| Compound | Space group | Method | Calculated VBM–CBM gap [eV] |
|---|---|---|---|
| Ba4Pd3ThO12 | R-3m | DFT-HSE06 | 3.55 |
| C28H30N4NiO8 | P-1 | r²SCAN+rVV10 | 2.16 |
| C8H18N4O4 | P2_1/c | r²SCAN+rVV10 | 3.09 |
| RuGd2NaO6 | P2_1/c | DFT-HSE06 | 2.75 |
| PtBa2P2 | C2/m | DFT-HSE06 | 0.00 |
| RbH3Se2 | Cmc2_1 | DFT-HSE06 | 4.04 |
| In3CeS6 | P2_1/m | DFT-r2SCAN | 0.37 |
| FeIr2Pt | C2/m | DFT-HSE06 | 0.00 |
| Sr3In4Ge4 | Immm | DFT-r2SCAN | 0.00 |
| In2CdGeAs4 | I-42m | GW (G₀W₀@HSE06) | 0.55 |
| CuZnF4 | C2/c | DFT-HSE06 | 5.29 |
| GaSi3C3N | Pm | DFT-HSE06 | 3.60 |